At the r²SCAN+rVV10 shifted to the HSE06 gap level, C6H2N3O7Tl (P2_1/c) shows a refractive index at long wavelengths of 2.05, an electronic permittivity of 4.22, a refractive index at 589 nm of 2.25, a birefringence at long wavelengths of 0.525, a birefringence at 589 nm of 0.708 and a Abbe number of 4.8.